Simulation summary

Task: estimate the DFT-r2SCAN result for a Zn atom (bonded to 4 O; 2.41 Å from the defect) at an O vacancy holding one H (charge +1; as H on metal; the missing O was bonded to 2 In and 2 Zn; nearest metals Zn at 1.9 Å, In at 2.0 Å, In at 2.2 Å, Zn at 2.4 Å and Zn at 3.0 Å) in non-crystalline In–Ga–Zn oxide with [In]:[Ga]:[Zn] = 5:1:6 (remark: not checked against measurements; a learned potential made the glass; without the cell's charged background, about 0.2 eV higher per unit of positive charge; with the core hole its sign may differ).
Answer: initial-state Zn 1s binding-energy shift (relative to its element's mean in the defect-free film) 0.51 eV and initial-state Zn 1s binding-energy shift (relative to the same atom without the defect) 0.44 eV

Task: estimate the DFT-r2SCAN result for a Zn atom (neighbours O at 1.90, 1.98 and 2.05 Å; H at 1.63 Å; nearest metal In at 3.26 Å; 1.63 Å from the defect) at an O vacancy holding two H (charge 0; as two H on metals; the missing O was bonded to 1 In, 1 Ga and 1 Zn; nearest metals Zn at 2.6 Å, In at 2.6 Å, Ga at 2.7 Å, Zn at 2.9 Å and Zn at 3.2 Å) in amorphous InGaZnO₄ with a low mass density of 5.53 g cm⁻³ (remark: not checked against measurements; a learned potential made the glass; with the core hole its sign may differ).
Answer: initial-state Zn 1s binding-energy shift (relative to its element's mean in the defect-free film) 0.22 eV and initial-state Zn 1s binding-energy shift (relative to the same atom without the defect) 0.10 eV

Q: What does DFT-r2SCAN give for a Zn atom (bonded to 4 O; 3.18 Å from the defect) at interstitial H (charge -1; as H on metal; nearest metals Zn at 1.7 Å, In at 1.9 Å, Zn at 2.5 Å, In at 2.9 Å and Zn at 3.2 Å) in amorphous In-Ga-Zn oxide (In:Ga:Zn = 1:1:4) (remark: not checked against measurements; a learned potential made the glass; usually not the lowest form at this charge; without the cell's charged background, about 0.2 eV higher per unit of positive charge; with the core hole its sign may differ)?
A: The initial-state Zn 1s binding-energy shift (relative to its element's mean in the defect-free film) is 0.17 eV and the initial-state Zn 1s binding-energy shift (relative to the same atom without the defect) is 0.28 eV.

Q: What does DFT-r2SCAN give for a Zn atom (neighbours O at 1.95, 1.97 and 2.15 Å; H at 1.61 Å; nearest metal Zn at 2.68 Å; 1.61 Å from the defect) at interstitial H (charge -1; as H on metal; nearest metals Zn at 1.6 Å, Zn at 1.7 Å, Zn at 2.7 Å, Zn at 2.8 Å and In at 2.8 Å) in amorphous In-Zn oxide (In:Zn = 1:5) (remark: not checked against measurements; a learned potential made the glass; usually not the lowest form at this charge; without the cell's charged background, about 0.2 eV higher per unit of positive charge; with the core hole its sign may differ)?
A: The initial-state Zn 1s binding-energy shift (relative to its element's mean in the defect-free film) is 0.49 eV and the initial-state Zn 1s binding-energy shift (relative to the same atom without the defect) is 0.16 eV.

Q: What does DFT-r2SCAN give for a Zn atom (neighbours O at 1.92, 1.95, 1.98 and 2.01 Å; nearest metal Ga at 3.01 Å; 3.26 Å from the defect) at an O vacancy (charge +2; the missing O was bonded to 1 In, 1 Ga and 1 Zn; nearest metals Zn at 2.4 Å, In at 2.5 Å, Ga at 2.8 Å, Zn at 3.1 Å and Zn at 3.3 Å) in non-crystalline In–Ga–Zn oxide with [In]:[Ga]:[Zn] = 1:3:2 (remark: not checked against measurements; a learned potential made the glass; without the cell's charged background, about 0.2 eV higher per unit of positive charge; with the core hole its sign may differ)?
A: The initial-state Zn 1s binding-energy shift (relative to its element's mean in the defect-free film) is -0.49 eV and the initial-state Zn 1s binding-energy shift (relative to the same atom without the defect) is -0.38 eV.

Q: What does DFT-r2SCAN give for a Zn atom (neighbours O at 2.00, 2.01 and 2.02 Å; H at 1.67 Å; nearest metal Zn at 2.80 Å; 1.67 Å from the defect) at interstitial H (charge -1; as H on metal; nearest metals Zn at 1.7 Å, Zn at 1.7 Å, Zn at 2.5 Å, Zn at 2.7 Å and Zn at 2.8 Å) in amorphous In-Zn-O with In:Zn = 1:3 (remark: not checked against measurements; a learned potential made the glass; usually not the lowest form at this charge; without the cell's charged background, about 0.2 eV higher per unit of positive charge; with the core hole its sign may differ)?
A: The initial-state Zn 1s binding-energy shift (relative to its element's mean in the defect-free film) is 0.34 eV and the initial-state Zn 1s binding-energy shift (relative to the same atom without the defect) is -0.25 eV.

Q: What does DFT-r2SCAN give for a Zn atom (bonded to 4 O; 2.52 Å from the defect) (the lower in shift of 2 such) at interstitial H (charge -1; as a hydroxyl; nearest metals Zn at 2.5 Å, Zn at 2.5 Å, In at 2.5 Å, Zn at 2.6 Å and Zn at 2.8 Å) in amorphous In-Zn-O with In:Zn = 1:2 (remark: not checked against measurements; a learned potential made the glass; metals trap two of the electrons, and in HSE06 such forms are almost never as stable as charge +1; without the cell's charged background, about 0.2 eV higher per unit of positive charge; with the core hole its sign may differ)?
A: The initial-state Zn 1s binding-energy shift (relative to its element's mean in the defect-free film) is 0.16 eV and the initial-state Zn 1s binding-energy shift (relative to the same atom without the defect) is 0.19 eV.

Q: What does DFT-r2SCAN give for a Zn atom (bonded to 4 O; 3.65 Å from the defect) at interstitial H (charge +1; as a hydroxyl; nearest metals In at 2.3 Å, In at 2.6 Å, In at 2.7 Å, In at 2.7 Å and Ga at 3.0 Å) in amorphous In-Ga-Zn oxide (In:Ga:Zn = 2:2:1) (remark: not checked against measurements; a learned potential made the glass; includes a lasting rearrangement of the glass; without the cell's charged background, about 0.2 eV higher per unit of positive charge; with the core hole its sign may differ)?
A: The initial-state Zn 1s binding-energy shift (relative to its element's mean in the defect-free film) is 0.35 eV and the initial-state Zn 1s binding-energy shift (relative to the same atom without the defect) is -0.03 eV.